When cyclo[C(CHCH3)CHCHCHCH] adsorbed on Al/Ni-terminated NiAl(110) precovered with 2.1 I per nm² (periodic surface cell of 0.94 square nanometres) is calculated with rev-vdW-DF2, the q_Bader(ads) is -1.29 e, the ΔΦ_ads is -0.45 eV and the largest harmonic frequency of the adsorbed species is 3108 cm-1.

We ran r2SCAN+rVV10 on HfBr₄ adsorbate on a hydroxylated monoclinic ZrO₂(1̄11) surface with a bridging OH coverage of 4.5 per nm² (molecular adsorption, coverage 0.75 nm⁻²) (remark: a bond of the surface opens) and found that its total Bader charge summed over the adsorbate atoms, net of nuclear charge is -0.13 e and its vacuum energy level shift on adsorption is 1.24 eV.

We ran rev-vdW-DF2 on CH3NCN adsorbed on Si-terminated CoSi2(111) and found that its q_Bader(ads) is -1.42 e, its Δφ on adsorption at 1.12 nm² per adsorbate is -0.65 eV and its largest harmonic frequency of the adsorbed species is 3040 cm-1.

When SiMe3Cl adsorbed on Ru(0001), with a full layer of H in fcc hollows (coverage 0.99 per nm², intact) is calculated with r2SCAN+rVV10, the total Bader charge summed over the adsorbate atoms, net of nuclear charge is -0.01 e and the change in work function on adsorption (ΔΦ) is -0.44 eV.

We ran rev-vdW-DF2 on adsorbed SiI₂OH on silicon-terminated MoSi₂(101̄1) (hexagonal polymorph) and found that its q_Bader(ads) is -0.54 e, its Δφ on adsorption at 1.07 nm² per adsorbate is -0.17 eV and its largest harmonic frequency of the adsorbed species is 3529 cm-1.

We ran rev-vdW-DF2 on SiClCH₃ on MnP-type RhSi(011), Si-terminated, in the b < a < c axis setting (remark: some starts fell apart, so it may be short-lived) and found that its q_Bader(ads) is 0.45 e, its Δφ on adsorption at 1.58 nm² per adsorbate is -0.11 eV and its largest harmonic frequency of the adsorbed species is 3011 cm-1.

When CH₂OH/Mo(111) is calculated with rev-vdW-DF2, the q_Bader(ads) is -0.55 e, the Δφ on adsorption at 1.2 nm² per adsorbate is -0.10 eV and the largest harmonic frequency of the adsorbed species is 3245 cm-1.

When BuSH adsorbed on bare Cu(111) (molecular adsorption, coverage 1.14 nm⁻²) is calculated with r2SCAN+rVV10, the total Bader charge summed over the adsorbate atoms, net of nuclear charge is 0.06 e and the change in work function on adsorption (ΔΦ) is -1.13 eV.

We ran r2SCAN+rVV10 on atomic H adsorbed on amorphous SiO2 with 2.1 OSiMe3 and 2.1 OH per nm² (surface concentration 0.69E14 cm-2) (remark: one small patch, and a learned potential made the glass; the surface is metastable, as it has a lower form; at best metastable, as a reacted form is lower in r2SCAN+rVV10) and found that its total Bader charge summed over the adsorbate atoms, net of nuclear charge is 0.01 e, its vacuum energy level shift on adsorption is 0.00 eV and its size of the Hirshfeld-partitioned spin moment on the adsorbed species is 0.84 μB.

We ran r2SCAN+rVV10 on iPrOH adsorbed on TiN(111), with a full layer of O in the places of the next N, and H on one O in three (molecular adsorption, coverage 1.08 nm⁻²) (remark: an idealized termination) and found that its total Bader charge summed over the adsorbate atoms, net of nuclear charge is 0.03 e and its change in work function on adsorption (ΔΦ) is -0.14 eV.

We ran rev-vdW-DF2 on SiC* on γ-TiAl(110) with Al termination and found that its q_Bader(ads) is -2.88 e, its Δφ on adsorption at 1.37 nm² per adsorbate is 0.10 eV and its largest harmonic frequency of the adsorbed species is 626 cm-1.

When ZrCl₄ adsorbed on θ-TaN(0001) whose next N layer is fully replaced by NH (molecular adsorption, coverage 1.12 nm⁻²) is calculated with r2SCAN+rVV10 (remark: an idealized termination), the total Bader charge summed over the adsorbate atoms, net of nuclear charge is -0.21 e and the change in work function on adsorption (ΔΦ) is 3.34 eV.